Computed values

Formula	Symmetry	Functional	Result
Sr₂MgReO₆	No. 12	r2SCAN meta-GGA	E_f -2.72 eV/atom
SrZnOTe	No. 62	r2SCAN meta-GGA	closest Zn–O contact distance 1.95 Å; closest Sr–O contact distance 2.45 Å; closest Zn–Te contact distance 2.71 Å